Calculated properties

Calculations on spinel Mg2SiO4 with derived from a search for surface states (r²SCAN) yield a bulk bandgap retention at the surface with a semilocal functional of 63 %.
Calculations on GaAlAsP (I212121) with derived from a search for surface states (r²SCAN) (remark: may differ on a face or cut of like energy) yield a bulk bandgap retention at the surface with a semilocal functional of 75 %.
With derived from a search for surface states (r²SCAN), we obtain for AgInS2 (Pna21) (remark: may differ on a face or cut of like energy) a bulk bandgap retention at the surface with a semilocal functional of 100 %.
Calculations on HfSnO4 (P2/c) with derived from a search for surface states (r²SCAN) (remark: may differ on a face or cut of like energy) yield a bulk bandgap retention at the surface with a semilocal functional of 68 %.
With derived from a search for surface states (r²SCAN), we obtain for AlSiTe3 (P-31m) a bulk bandgap retention at the surface with a semilocal functional of 100 %.
With derived from a search for surface states (r²SCAN), we obtain for CaHf4N6 (Cmcm) a bulk bandgap retention at the surface with a semilocal functional of 61 %.
Calculations on SrBe3O4 (P-62c) with derived from a search for surface states (r²SCAN) yield a bulk bandgap retention at the surface with a semilocal functional of 77 %.
With derived from a search for surface states (r²SCAN), we obtain for OsSbSe (P21/c) (remark: may differ on a face or cut of like energy) a bulk bandgap retention at the surface with a semilocal functional of 27 %.
With derived from a search for surface states (r²SCAN), we obtain for scheelite-type PbMoO4 (remark: may differ on a face or cut of like energy) a bulk bandgap retention at the surface with a semilocal functional of 96 %.
With derived from a search for surface states (r²SCAN), we obtain for InOF (Pmn21) a bulk bandgap retention at the surface with a semilocal functional of 100 %.
With derived from a search for surface states (r²SCAN), we obtain for CaB2C6 (Fmm2) (remark: may differ on a face or cut of like energy) a bulk bandgap retention at the surface with a semilocal functional of 0.00 %.
With derived from a search for surface states (r²SCAN), we obtain for β-Ga2O3 (C2/m) a bulk bandgap retention at the surface with a semilocal functional of 98 %.